Simulation summary

HSE06 hybrid DFT predicts that Li$_{2}$NpBr$_{6}$ [#162] has a calculated least direct gap of 3.00 eV.

HSE06 hybrid DFT gives Tl$_{3}$TcBr$_{7}$ [#8] a calculated least direct gap of 2.13 eV.

r2SCAN+rVV10 gives CaIn$_{2}$I$_{8}$ [#12] a calculated least direct gap of 2.08 eV and a calculated band gap with spin-orbit coupling of 1.82 eV.

HSE06 hybrid DFT gives NaPbSI [#160] a calculated least direct gap of 3.06 eV, a calculated band gap with spin-orbit coupling of 2.37 eV and a calculated least direct gap with spin-orbit coupling of 2.41 eV.

HSE06 hybrid DFT predicts that Mg2AlTi3S8 [R-3m] has a calculated least direct gap of 1.42 eV.

HSE06 hybrid DFT predicts that CaCo$_{3}$V$_{4}$O$_{12}$ [#1] has a calculated least direct gap of 2.35 eV.

HSE06 hybrid DFT gives K3LiPd2O6 [C2/m] a calculated least direct gap of 3.09 eV and a calculated band gap with spin-orbit coupling of 2.96 eV.

HSE06 hybrid DFT predicts that Hg$_{2}$BrF$_{2}$ [#2] has a calculated least direct gap of 3.01 eV, a calculated band gap with spin-orbit coupling of 2.77 eV and a calculated least direct gap with spin-orbit coupling of 2.98 eV.

HSE06 hybrid DFT predicts that Cs3Li2PuCl9 [P-3m1] has a calculated least direct gap of 2.05 eV.

HSE06 hybrid DFT predicts that PdSe2S4Br2 [P-1] has a calculated least direct gap of 2.11 eV and a calculated band gap with spin-orbit coupling of 2.11 eV.

HSE06 hybrid DFT gives AgPbPuO5 [C2/c] a calculated least direct gap of 2.06 eV.

HSE06 hybrid DFT predicts that KV3O7 [C2/m] has a calculated least direct gap of 2.30 eV.